First-principles data

Compound & Symmetry & Method & Volume per atom [A^3/atom] \\
\hline
monoclinic PbNa$_{2}$I$_{4}$ & P2/m, no. 10 & HSE & 39.8 \\